| crystal | symmetry | system | theory | remark | result |
|---|---|---|---|---|---|
| NbSn4 | I-42m | - | optPBE-vdW | - | average DOS within approximately ±0.4 eV of the Fermi level 0.513 states/eV per atom |
| As1 Cu1 N2 | C2, No. 5 | - | SCAN | - | average DOS within approximately ±0.4 eV of the Fermi level 0.419 states/eV per atom |
| Ti3Al3CN5 | P3m1 | - | r2SCAN+rVV10 | - | average DOS within approximately ±0.4 eV of the Fermi level 0.189 states/eV per atom |
| Pt3 S3 Se1 Te4 Ti1 | Cm, No. 8 | +1.6% biaxial strain in the (100) plane | TM | - | average DOS within approximately ±0.4 eV of the Fermi level 0.303 states/eV per atom |
| Cr1 Pt12 Zn3 | P4/mmm, No. 123 | - | r2SCAN+rVV10 | - | average DOS within approximately ±0.4 eV of the Fermi level 0.781 states/eV per atom; spin polarisation in the vicinity of the Fermi level 13.42 %; max. atomic spin moment m_s 2.959 Bohr magnetons |
| Cu1 Ge1 Pd2 | Pmmn, No. 59 | on the lattice of Pd2CuSn | DFT (PBEsol) | - | average DOS within approximately ±0.4 eV of the Fermi level 0.473 states/eV per atom |
| As1 Fe2 Ni9 | P4/mmm, No. 123 | at 5 GPa | DFT-LDA | - | average DOS within approximately ±0.4 eV of the Fermi level 0.906 states/eV per atom; spin polarisation in the vicinity of the Fermi level -43.66 %; max. atomic spin moment m_s 2.800 Bohr magnetons |
| dichromium boride | Fddd, No. 70 | - | DFT (PBEsol) | - | average DOS within approximately ±0.4 eV of the Fermi level 0.808 states/eV per atom |
| Co1 Fe3 Ni4 | I4/mmm, No. 139 | on the lattice of CoPt4Fe3 | DFT (PBEsol) | doubtful | average DOS within approximately ±0.4 eV of the Fermi level 1.009 states/eV per atom; spin polarisation in the vicinity of the Fermi level -64.21 %; max. atomic spin moment m_s 2.991 Bohr magnetons |
| Mo2 Ta1 | P6₃/mmc, No. 194 | - | DFT (PBEsol) | - | average DOS within approximately ±0.4 eV of the Fermi level 0.979 states/eV per atom; arithmetic mean of the Voigt and Reuss shear moduli 57.68 GPa; Young's modulus E in the Hill approximation 160.5 GPa; elastic stiffness coefficient c11 344.6 GPa; elastic stiffness coefficient c12 194.0 GPa; elastic stiffness coefficient c13 209.5 GPa |
| Ga2AlTe4 | Aem2 | - | rVV10 | - | average DOS within approximately ±0.4 eV of the Fermi level 0.265 states/eV per atom |
| Sr3Cd2SnGe | C2/m | - | GAM | - | average DOS within approximately ±0.4 eV of the Fermi level 0.630 states/eV per atom |